Simulation summary

SnSeTe (I212121) by HSE06 hybrid DFT → threshold energy for strong absorption (10 per micrometer) 2.453 eV, reflectivity at 589 nm 26.37 %, real part of the complex refractive index at 589 nm 3.111, optical extinction coefficient at a wavelength of 589 nm 0.018, real part of the complex refractive index at 193 nm 1.855, optical extinction coefficient at a wavelength of 193 nm 1.873
Ta7Cr (R-3m) by SevenNet-l3i5 (machine-learned potential) → lowest zone-centre optic mode frequency (negative when imaginary) 61.92 cm-1
ordered NiS0.5Se0.5 (Cmmm) by SCAN → DOS within ~0.4 eV of EF 0.557 states/eV per atom
TaMnNi5Rh (Pmmm), -0.8% strain applied along the [010] axis by vdW-DF-C09 → net magnetic moment μ 0.53 μB/atom
Ta2MoO8 (Cmm2), at 10 gigapascals by r2SCAN meta-GGA → volume per atom 13.3 A^3/atom
PdTe (F-43m) by AM05 (remark: doubtful: it includes the strain energy of another functional's geometry) → total energy with respect to the P63/mmc structure 255.3 meV per atom
C20H16Br4FeS8Se8 (P-1), (010) in-plane biaxial strain of -1.6% by rVV10 → DOS within ~0.4 eV of EF 0.124 states/eV per atom, spin polarization around the Fermi energy -41.94 %, highest spin moment of any atom 3.589 μ_B, strain energy per atom 0.661 meV per atom, mean in-plane stress σ∥ (positive = tensile) -0.412 GPa
beta-uranium disilicide (P6/mmm), +3% biaxial (10-10) strain at constant perpendicular cell length by WC → net magnetic moment μ 0.58 μB/atom
Zr2Ti2MoC4 (Cm), (001) in-plane biaxial strain of -4.5% by DFT (PBEsol) → volume per atom 11.4 A^3/atom
SnO2 (Ama2) by mBJ → median energy of optical transitions 10.49 eV
PbSnTe2 (P-1), ordered, space group C2/m by HSE06 hybrid DFT (remark: doubtful: it includes the strain energy of another functional's geometry) → E − E(Amm2 ordering) 0.863 meV per atom
Nb4Mn3Fe (Pmmm), (010) in-plane biaxial strain of -0.8% by PET-OMat-S (machine-learned potential) → volume per atom 14.4 A^3/atom